Si(111) whose top-layer Si atoms each carry one H, etch step (*Si)2SiF2 + HF(g) + HF(g) → (*Si)SiF3 + *SiH + HF(g) (HF breaking the Si-Si back bond, with a second HF as the proton's relay; once the site has reacted with 1 HF), 1.15 nm² supercell by rev-vdW-DF2//r²SCAN+rVV10 (remark: r2SCAN+rVV10 missed its lab check on barriers) -> activation barrier (from the adsorbed state) 1.42 eV, transition-state energy (relative to the separated reactants) 0.75 eV, reverse barrier (from the adsorbed products) 2.03 eV